First-principles data

We ran PBE+D3(BJ) on TaVSe₄ [P6̄m2, hexagonal] ((0001)-plane biaxial strain: +1.6%) and found that its out-of-plane strain normal to (0001) is -0.760 %.

When ZnFe₃C [Pm3̄m, cubic] is calculated with DFT-PBEsol, the V/N is 10 Å³ per atom.

We ran DFT-r2SCAN on Zr₂As₃NS₁₂ [Pm, monoclinic] (remark: doubtful) and found that its harmonic mean of the directional hole effective masses is 0.976 m_0.

When NbWTi2O8 [P2/m] (-1% biaxial strain in the (010) plane) is calculated with DFT-PBEsol, the electronic DOS in a window of about ±0.4 eV centered on the Fermi energy is 0.508 states/eV per atom, the strain-induced change in total energy is 3.249 meV/atom and the mean in-plane stress σ_∥ (positive = tensile) is -4.128 GPa.

When Al₂TeSe [R3m, rhombohedral] is calculated with PBE+D3(BJ) (remark: doubtful), the m_e* is 0.40 m_0.

When Ga₃In₂PSb₄ [R3m, rhombohedral] ((101̄0)-plane biaxial strain: -3%) is calculated with DFT-PBE, the lattice parameter a is 4.468 Å, the cell parameter along the c axis is 52.73 Å, the mass per unit volume is 5.377 g/cm³, the mean nearest-neighbour (NN) spacing is 2.604 Å, the shortest center-to-vertex distance in the P coordination polyhedron is 2.357 Å and the maximum first-shell bond length around phosphorus is 2.678 Å.

When a 2D slab of HSnPO₃ (uniaxial ΔL/L_0 = +1.5% along the in-plane direction orthogonal to a shortest lattice vector) is calculated with DFT-r2SCAN, the harmonic mean of the directional hole effective masses is 1.891 m_0, the strain-induced change in total energy is -0.110 meV/atom and the σ_2D (uniaxial, tensile positive) is 0.150 N/m.

We ran PBE+D3(BJ) on ZrHfCl₆ [P312, trigonal] (at 4.5 GPa) and found that its electronic DOS in a window of about ±0.2 eV centered on the Fermi energy is 0.704 states/eV per atom.

We ran DFT-PBE on Fe2Co2N [P4/mmm] (+1.6% biaxial strain in the (001) plane, other dimensions held) and found that its mean nearest-neighbour (NN) spacing is 2.039 Å, its shortest center-to-vertex distance in the N coordination polyhedron is 1.842 Å and its maximum first-shell bond length around nitrogen is 1.923 Å.

When Ti₃HfSi₄ [Pm, monoclinic] (uniaxially strained by +1% along [010]) is calculated with revPBE, the electronic DOS in a window of about ±0.2 eV centered on the Fermi energy is 0.306 states/eV per atom, the strain-induced change in total energy is 0.866 meV/atom and the applied uniaxial stress (σ > 0 for tension) is 1.857 GPa.

When ScGe₂SbTe₅ [P3m1, trigonal] is calculated with rVV10, the calculated band gap is 0.4 eV.

We ran PBE+U on MnCrLi₂O₄ [C2/c, monoclinic] and found that its formation energy per atom is -2.3 eV per atom.